Computed values

Ba3ZrTi2O9 [Amm2], neutral Ba vacancy (site 2 of 2), 30-atom cell, μi = μi(pure element) / r²SCAN / formation energy: 10.12 eV
PdAl6Ge2 [P31m], neutral Ge vacancy, 27-atom cell, μi = μi(pure element) / HSE06 (remark: doubtful: it includes the strain energy of another functional's geometry) / formation energy: 0.55 eV
Zn7S6Se [Cm], neutral native S interstitial, 28-atom cell, μi = μi(pure element) / PBEsol / formation energy: 2.08 eV
Si5C3 [I-42m], neutral C-on-Si antisite (4-fold site), 32-atom simulation cell, C-rich chemical potentials / r²SCAN / formation energy: -1.64 eV
Y4Sb3Bi [Pm-3m], neutral Bi interstitial, 32-atom cell, from the pure elements / SevenNet-l3i5+D3(BJ) (machine-learned potential) / formation energy: 3.22 eV
B6N5P [Pmm2], neutral P vacancy, 48-atom cell, μi = μi(pure element) / HSE06 (remark: doubtful: it includes the strain energy of another functional's geometry) / formation energy: 1.15 eV
TiNb2WAl12 [Cmm2], neutral W-on-Nb antisite (site 2 of 2), 48-atom cell, μi = μi(pure element) / HSE06 (remark: doubtful: it includes the strain energy of another functional's geometry) / formation energy: 1.28 eV
Y3Au2Ag3 [P31m], neutral interstitial C atom, 24-atom cell, μi = μi(pure element) / HSE06 (remark: doubtful: it includes the strain energy of another functional's geometry) / formation energy: 2.01 eV
ordered Ga0.125Al0.875N [Fmm2], neutral Ga-on-Al antisite (site 3 of 4), 64-atom cell, μi = μi(pure element) / LDA (remark: doubtful: it includes the strain energy of another functional's geometry) / formation energy: 2.40 eV
Hf2Pt3Ni3 [P63/mmc], neutral Pt vacancy, 48-atom cell, μi = μi(pure element) / PBEsol / formation energy: 2.58 eV
TiSn3S6Se2 [P-3m1], neutral S vacancy (site 1 of 3), 36-atom cell, μi = μi(pure element) / PET-OMat-S+D3(BJ) (machine-learned potential) / formation energy: 1.73 eV
Zr5C3N2 [R-3m], neutral Zr vacancy (site 2 of 3), 40-atom cell, from the pure elements / LDA (remark: doubtful: it includes the strain energy of another functional's geometry) / formation energy: 6.91 eV